Simulation summary

RPBE on rescaled r2SCAN geometries gives an unsupported (0001) film with a thickness of 3.92 nm, made of tantalum nitride Ta2N (space group P-3m1) ([1-100] transport at 300 K, 24 atomic layers, two Ta-terminated surfaces with an as-cut outer Ta–N interlayer distance of 1.26 Å) (remark: not checked against measurements) a ballistic conductance per width of 25.7 G₀/nm, a ballistic conductance per cross-sectional area of 0.503 ×10¹⁵ S/m², a ratio to the bulk's ballistic conductance per area of 0.738 and a ratio to the bulk's conductivity (at the same constant relaxation time) of 0.599.
RPBE on rescaled PBEsol geometries predicts that an unsupported (110) film with a thickness of 0.49 nm, made of Ni (space group Fm-3m) (conduction along [1-10] at 300 K, 4 atomic planes thick) (remark: not checked against measurements) has a ballistic conductance per width (Fermi level shifted by -0.2 eV) of 10.3 G₀/nm, a ballistic conductance per width (Fermi level shifted by -0.1 eV) of 9.91 G₀/nm, a ballistic conductance per width (Fermi level shifted by +0.1 eV) of 10.4 G₀/nm and a ballistic conductance per width (Fermi level shifted by +0.2 eV) of 11.4 G₀/nm.
PBEsol + non-self-consistent spin-orbit coupling on rescaled r2SCAN geometries predicts that a free-standing 0.83 nm thick (110) film of OsSi (space group Pm-3m) (4 atomic layers, 300 K, current along [001]) (remark: not checked against measurements) has a ballistic conductance per width (Fermi level shifted by -0.2 eV) of 7.39 G₀/nm, a ballistic conductance per width (Fermi level shifted by -0.1 eV) of 8.54 G₀/nm, a ballistic conductance per width (Fermi level shifted by +0.1 eV) of 8.13 G₀/nm and a ballistic conductance per width (Fermi level shifted by +0.2 eV) of 8.12 G₀/nm.
RPBE on rescaled r2SCAN geometries predicts that an unsupported (111) film with a thickness of 3.1 nm, made of titanium silicide TiSi2 (space group Fddd) (a < b < c, 50 atomic layers thick, both surfaces Si-terminated, cut 0.28 Å above the next Si plane, T = 300 K, transport along [1-10]) (remark: not checked against measurements; partly reconstructed from the ideal cut) has a ballistic conductance per width of 18.0 G₀/nm, a ballistic conductance per cross-sectional area of 0.445 ×10¹⁵ S/m², a ratio to the bulk's ballistic conductance per area of 0.726 and a ratio to the bulk's conductivity (at the same constant relaxation time) of 0.441.
DFT-r2SCAN gives an unsupported (110) film with a thickness of 2.94 nm, made of molybdenum silicide MoSi2 (space group I4/mmm) (thickness: 13 atomic layers, top-side adsorbate: ordered H at 5.6 atoms/nm², temperature: 300 K, transport direction: [1-1-1]) (remark: not checked against measurements) a ballistic conductance per width of 7.74 G₀/nm, a ballistic conductance per cross-sectional area of 0.204 ×10¹⁵ S/m², a ratio to the bulk's ballistic conductance per area of 1.51, a ratio to the bulk's conductivity (at the same constant relaxation time) of 1.01 and a ratio to the clean film's ballistic conductance (along the same crystal direction) of 0.959.
DFT-r2SCAN gives an unsupported (11-20) film with a thickness of 3.06 nm, made of tungsten carbide WC (space group P-6m2) (conduction along [1-100] at 300 K, 21 atomic planes thick) (remark: not checked against measurements; magnetic here, unlike the bulk, perhaps spuriously; functionals differ widely on its moments) a ballistic conductance per width of 10.2 G₀/nm, a ballistic conductance per cross-sectional area of 0.258 ×10¹⁵ S/m², a ratio to the bulk's ballistic conductance per area of 0.977, a ratio to the bulk's conductivity (at the same constant relaxation time) of 0.804 and a share of the ballistic conductance in the majority spin channel of 54 %.
DFT-r2SCAN predicts that an unsupported (01-12) film with a thickness of 0.85 nm, made of Pt-Al compound Pt2Al3 (space group P-3m1) (conduction along [2-1-10] at 300 K, 12 atomic planes thick) (remark: not checked against measurements) has a ballistic conductance per width of 5.85 G₀/nm, a ballistic conductance per cross-sectional area of 0.537 ×10¹⁵ S/m², a ratio to the bulk's ballistic conductance per area of 1.11 and a ratio to the bulk's conductivity (at the same constant relaxation time) of 0.709.
RPBE on rescaled r2SCAN geometries gives a free-standing 0.45 nm thick (001) film of Cu3Al (space group Pmmn) (with the a axis shorter than b, 4 atomic layers, both faces Al/Cu-terminated and cut 0.77 Å above the next Cu layer, 300 K, current along [100]) (remark: not checked against measurements) a ballistic conductance per width (Fermi level shifted by -0.2 eV) of 6.49 G₀/nm, a ballistic conductance per width (Fermi level shifted by -0.1 eV) of 6.75 G₀/nm, a ballistic conductance per width (Fermi level shifted by +0.1 eV) of 7.11 G₀/nm and a ballistic conductance per width (Fermi level shifted by +0.2 eV) of 7.12 G₀/nm.
PBEsol on rescaled r2SCAN geometries predicts that an unsupported (100) film with a thickness of 1.18 nm, made of Mo-Al compound Mo3Al (space group Pm-3n) (9-atomic-layer film at 300 K, mixed Al–Mo termination at each surface, current flow along the less conducting <100> direction in the film plane) (remark: not checked against measurements) has a ballistic conductance per width (Fermi level shifted by -0.2 eV) of 9.56 G₀/nm, a ballistic conductance per width (Fermi level shifted by -0.1 eV) of 9.29 G₀/nm, a ballistic conductance per width (Fermi level shifted by +0.1 eV) of 8.71 G₀/nm and a ballistic conductance per width (Fermi level shifted by +0.2 eV) of 9.11 G₀/nm.
PBEsol on rescaled r2SCAN geometries predicts that an unsupported (100) film with a thickness of 1.83 nm, made of Al-Sc compound Al2Sc (space group Fd-3m) (Al-terminated 19-layer film (both faces), at 300 K, current along the less conducting of the in-plane <110> axes) (remark: not checked against measurements) has a ballistic conductance per width (Fermi level shifted by -0.2 eV) of 9.65 G₀/nm, a ballistic conductance per width (Fermi level shifted by -0.1 eV) of 9.27 G₀/nm, a ballistic conductance per width (Fermi level shifted by +0.1 eV) of 8.15 G₀/nm and a ballistic conductance per width (Fermi level shifted by +0.2 eV) of 8.05 G₀/nm.
DFT-r2SCAN predicts that an unsupported (0001) film with a thickness of 0.52 nm, made of Pd-Al compound Pd2Al3 (space group P-3m1) ([1-100] transport at 300 K, 5 atomic layers, two Al-terminated surfaces with an as-cut outer Al–Pd interlayer distance of 1.02 Å) (remark: not checked against measurements) has a ballistic conductance per width of 4.66 G₀/nm, a ballistic conductance per cross-sectional area of 0.699 ×10¹⁵ S/m², a ratio to the bulk's ballistic conductance per area of 1.28 and a ratio to the bulk's conductivity (at the same constant relaxation time) of 1.27.
RPBE on rescaled r2SCAN geometries predicts that an unsupported (0001) film with a thickness of 2.23 nm, made of Re (space group P6_3/mmc) (conduction along [1-100] at 300 K, 10 atomic planes thick) (remark: not checked against measurements) has a ballistic conductance per width of 30.3 G₀/nm, a ballistic conductance per cross-sectional area of 1.04 ×10¹⁵ S/m², a ratio to the bulk's ballistic conductance per area of 0.947 and a ratio to the bulk's conductivity (at the same constant relaxation time) of 0.932.